Calculated properties

optB86b-vdW predicts that a bilayer of α-In2Se3-type In2Te3 (fourfold side down) midway between AbBcA BcCaB and AbBcA CaAbC stacking (registry given bottom first, anions in caps) (remark: not checked against measurements; rough, as the gap is nearly or fully closed; a layer's own planes slip at some shifts, so it may keep its form only by symmetry; sensitive to the choice of valence shells) has an interlayer separation measured between the facing planes of atoms of 3.289 angstrom.